With PBEsol on HSE06 geometries, we obtain for a Sr-for-Hf substitution paired with a F-for-O substitution in ordered Hf0.5Zr0.5O2 (space group Pc) (spin-1/2 center of approximate C1 symmetry in the 0 charge state, on the O site bonded to 2 Hf and 1 Zr (mean bond length 2.11 Å), polar o-phase, Hf and Zr ordered on alternate (001) planes) (remark: this charge is never the stable one; the defect's images may have set the spin's place) a sum of F atomic spin populations of 0.00 electrons, a sum of Hf atomic spin populations of -0.02 electrons, a sum of O atomic spin populations of 1.02 electrons, a sum of Sr atomic spin populations of 0.01 electrons and a sum of Zr atomic spin populations of -0.01 electrons.

With PBEsol on HSE06 geometries, we obtain for a Ti-for-Hf substitution paired with a F-for-O substitution in monoclinic HfO2 (space group P21/c) (Q = -1, S = 1, O site, CN 3, avg. d(O–Hf) = 2.08 Å, ~C1) a sum of F atomic spin populations of 0.04 electrons, a sum of Hf atomic spin populations of 0.22 electrons, a sum of O atomic spin populations of 0.30 electrons and a sum of Ti atomic spin populations of 1.44 electrons.